Calculated properties

Calculations on a Ga atom (bonded to 4 O; 2.64 Å from the defect) at interstitial H (charge -1; as a hydroxyl; nearest metals Ga at 2.4 Å, Ga at 2.6 Å, Ga at 2.6 Å, Ga at 2.7 Å and Ga at 2.8 Å) in Ga2O3 (amorphous) with HSE06 on r²SCAN geometries (remark: such values missed their lab check; a learned potential made the glass; metals trap two of the electrons; includes a lasting rearrangement of the glass) yield a quadrupole coupling C_Q of ⁷¹Ga of -8.5 MHz.